## ring opening of adsorbed cyclo[C(CH₃)(O)CHCHCHCH] to CH₃C(O)CHCHCHCH* on Rh(111)
harmonic transition-state theory on r²SCAN+rVV10//rev-vdW-DF2 results
remark: the same calculation in rev-vdW-DF2 missed its lab check on barriers; the slab's lower magnetic state isn't used
200 °C forward rate constant, log10(k/s⁻¹): 6.4
300 °C forward rate constant, log10(k/s⁻¹): 7.7
400 °C forward rate constant, log10(k/s⁻¹): 8.5
log10 of the reverse rate constant in s⁻¹ at 300 °C: 2.1

## CHNH* dissociation to CH* + NH* on Al₃Ti(110)-Al
harmonic transition-state theory on rev-vdW-DF2 results
remark: this method missed its lab check on barriers
200 °C forward rate constant, log10(k/s⁻¹): 8.2
300 °C forward rate constant, log10(k/s⁻¹): 9.1
400 °C forward rate constant, log10(k/s⁻¹): 9.7
log10 of the reverse rate constant in s⁻¹ at 300 °C, per site at unit coverages: -1.4

## CHCCHCO* → CCCHCO* + H* on Co(0001)
harmonic transition-state theory on r²SCAN+rVV10//rev-vdW-DF2 results
remark: the same calculation in rev-vdW-DF2 missed its lab check on barriers; its magnetic state may differ from rev-vdW-DF2's
200 °C forward rate constant, log10(k/s⁻¹): 1.0
300 °C forward rate constant, log10(k/s⁻¹): 3.2
400 °C forward rate constant, log10(k/s⁻¹): 4.8
log10 of the reverse rate constant in s⁻¹ at 300 °C, per site at unit coverages: 5.8
log10 of the probability of reaction per surface impingement from the gas at 300 °C: 0.0

## CHC* → C2* + H* on Pt(111)
harmonic transition-state theory on optB88-vdW//rev-vdW-DF2 results
remark: the same calculation in rev-vdW-DF2 missed its lab check on barriers
200 °C forward rate constant, log10(k/s⁻¹): -2.5
300 °C forward rate constant, log10(k/s⁻¹): 0.3
400 °C forward rate constant, log10(k/s⁻¹): 2.2
log10 of the reverse rate constant in s⁻¹ at 300 °C, per site at unit coverages: 7.1

## reaction Ru(C6H6)(chd)* → Ru(cyclo[CCHCHCHCHCH])(chd)* + H* on Ru(0001) precovered with 5.0 O per nm², 1.59 nm² cell, chd: 1,3-cyclohexadiene
harmonic transition-state theory on RPBE//rev-vdW-DF2 results
remark: may be too fast, as any rise to the separated fragments isn't counted; the reactant is unbound in this method, so this means little
200 °C forward rate constant, log10(k/s⁻¹): 9.7
300 °C forward rate constant, log10(k/s⁻¹): 10.3
400 °C forward rate constant, log10(k/s⁻¹): 10.7

## CH₃N(CH₃)CH₂C(CH₂)O* → CH₃N(CH₂)CH₂C(CH₂)O* + H* on Cu(111)
harmonic transition-state theory on r²SCAN+rVV10//rev-vdW-DF2 results
remark: the same calculation in rev-vdW-DF2 missed its lab check on barriers
200 °C forward rate constant, log10(k/s⁻¹): 0.4
300 °C forward rate constant, log10(k/s⁻¹): 2.8
400 °C forward rate constant, log10(k/s⁻¹): 4.5
log10 of the reverse rate constant in s⁻¹ at 300 °C, per site at unit coverages: 7.3

## the reaction Al(EtCp)I* → Al(EtCp)* + I* on Al/Co-terminated CoAl(110)
harmonic transition-state theory on rev-vdW-DF2 results
remark: this method missed its lab check on barriers; an earlier saddle may be higher
200 °C forward rate constant, log10(k/s⁻¹): 7.0
300 °C forward rate constant, log10(k/s⁻¹): 7.9
400 °C forward rate constant, log10(k/s⁻¹): 8.5
log10 of the reverse rate constant in s⁻¹ at 300 °C, per site at unit coverages: 3.2

## reaction WH2Cp2* → WH2(cyclo[CCHCHCHCH])(Cp)* + H* on W(110)
harmonic transition-state theory on r²SCAN+rVV10//rev-vdW-DF2 results
remark: the same calculation in rev-vdW-DF2 missed its lab check on barriers; it probably has a faster way to split
200 °C forward rate constant, log10(k/s⁻¹): 6.0
300 °C forward rate constant, log10(k/s⁻¹): 7.3
400 °C forward rate constant, log10(k/s⁻¹): 8.3
log10 of the reverse rate constant in s⁻¹ at 300 °C, per site at unit coverages: -1.4
log10 of the probability of reaction per surface impingement from the gas at 300 °C: 0.0